DFT results

PBEsol run on cation-ordered wurtzite Zn3WN4, -2.4% (100) biaxial strain finished: distance from tungsten to the furthest atom in its first coordination sphere = 1.883 Å, εzz (z normal to the (100) plane) = 2.382 %
PBEsol run on TiWO5 (space group Pm), at 5 GPa finished: distance from tungsten to the furthest atom in its first coordination sphere = 2.091 Å, volumetric change = -3.109 %
r2SCAN run on TaWAs2 (space group Pmm2) finished: distance from tungsten to the furthest atom in its first coordination sphere = 2.574 Å
PBE run on SnWO5 (space group Pmc2_1), +0.8% (100) biaxial strain finished: distance from tungsten to the furthest atom in its first coordination sphere = 1.888 Å, εzz (z normal to the (100) plane) = 0.012 %
r2SCAN+D3(BJ) run on NbMoReWS8 (space group Pmm2), -2% (010) biaxial strain finished: distance from tungsten to the furthest atom in its first coordination sphere = 2.407 Å, εzz (z normal to the (010) plane) = 0.381 %
rev-vdW-DF2 run on ordered W0.25Mo0.75O3 (space group Pm), under uniaxial strain of -1.2% in the [100] direction finished: distance from tungsten to the furthest atom in its first coordination sphere = 2.014 Å, average transverse strain = 0.424 %
PBE run on ordered WGe0.5Si1.5 (space group Imma), at 3 GPa finished: distance from tungsten to the furthest atom in its first coordination sphere = 2.706 Å, volumetric change = -1.405 %